Calculated properties

r2SCAN+rVV10 run on Mo₃NbSe₄Te₄ [P3m1, no. 156] finished: average DOS within approximately ±0.4 eV of the Fermi level = 0.322 states/eV per atom
GGA-PBEsol run on Al₃Ir [P6₃/mmc, no. 194], Al-site Pb (Pb_Al) (3-fold site), dopant: Pb, 16.7% finished: average DOS within approximately ±0.4 eV of the Fermi level = 0.300 states/eV per atom
r2SCAN meta-GGA run on Ag₂Al₅Cu₃ [Cm, no. 8] finished: average DOS within approximately ±0.4 eV of the Fermi level = 0.216 states/eV per atom
rVV10 run on GeMn₂Ni₃ [R-3m, no. 166], Ge-site Al (Al_Ge), site fraction 1/4 finished: average DOS within approximately ±0.4 eV of the Fermi level = 0.718 states/eV per atom, spin polarization around the Fermi energy = -25.29 %, net μ_spin per cell = 33.03 μ_B, maximum atom-resolved spin moment = 3.524 μ_B
r2SCAN meta-GGA run on Ag₂Al₉Ti [P4/mmm, no. 123], Al-site Ga (Ga_Al) (site 4 of 4), dopant: Ga, 2.78% finished: average DOS within approximately ±0.4 eV of the Fermi level = 0.393 states/eV per atom
TM run on AgGa₁₂Y₃ [P4/mmm, no. 123], neutral Ag-on-Y antisite (Ag_Y) (site 2 of 2), 32 atoms/cell finished: average DOS within approximately ±0.4 eV of the Fermi level = 0.370 states/eV per atom
HSEsol run on AlB2 [P6/mmm], Ge substituting for Al, 1 in 8 finished: average DOS within approximately ±0.4 eV of the Fermi level = 0.105 states/eV per atom
rVV10 run on SSe₄TaTeZr₂ [Cm, no. 8] finished: average DOS within approximately ±0.4 eV of the Fermi level = 0.426 states/eV per atom, Voigt–Reuss–Hill shear modulus = 21.17 GPa, VRH-averaged elastic modulus E = 52.59 GPa, frequency of the highest optical mode at Γ in the computed cell = 290.8 cm⁻¹, energy relative to the composition-weighted average of Zr₂TaSe₅Te and Zr₂TaS₅Te in their Cm forms = 3.208 meV per atom, Hill-averaged Poisson ratio = 0.242
GGA-PBEsol run on Ba2GaBi5 [I4mm], In substituting for Ga, 1 in 4 (remark: doubtful) finished: average DOS within approximately ±0.4 eV of the Fermi level = 0.491 states/eV per atom
HSE06 hybrid DFT run on MoNbS₈Zr₂ [Imm2, no. 44], neutral S-site vacancy (V_S) (site 1 of 4), 24 atoms/cell finished: average DOS within approximately ±0.4 eV of the Fermi level = 0.312 states/eV per atom
WC run on AgInTiZn [P4mm, no. 99], In-site Sn (Sn_In), site fraction 1/8 finished: average DOS within approximately ±0.4 eV of the Fermi level = 0.577 states/eV per atom
r2SCAN+SOC run on Nb4MoSi3 [C2/c], neutral Mo vacancy, 32-atom cell finished: average DOS within approximately ±0.4 eV of the Fermi level = 0.571 states/eV per atom
r2SCAN+rVV10 run on AsHfMg [Fmmm, no. 69] finished: average DOS within approximately ±0.4 eV of the Fermi level = 0.386 states/eV per atom
SG4 run on CMo₂N₃Nb₂ [P2/m, no. 10], N-site P (P_N) (site 2 of 3), site fraction 1/12 finished: average DOS within approximately ±0.4 eV of the Fermi level = 0.326 states/eV per atom
r2SCAN+rVV10 run on platinum monoboride (PtB) [R-3m, no. 166] finished: average DOS within approximately ±0.4 eV of the Fermi level = 0.208 states/eV per atom
GGA-PBEsol run on Fe₅MnNi₆ [C2/m, no. 12] finished: average DOS within approximately ±0.4 eV of the Fermi level = 1.011 states/eV per atom, spin polarization around the Fermi energy = 0.45 %, Voigt–Reuss–Hill shear modulus = 102.5 GPa, VRH-averaged elastic modulus E = 261.1 GPa, maximum atom-resolved spin moment = 2.535 μ_B, Hill-averaged Poisson ratio = 0.274